compound & symmetry & method & remark & enthalpy of mixing ΔH_mix from the Cm end members BeZn3SeTe3 and BeCd3SeTe3 [meV per atom] \\
\hline
monoclinic BeCd2SeTe3Zn & Cm & r2SCAN+rVV10 & doubtful: it includes the strain energy of another functional's geometry & 8.372 \\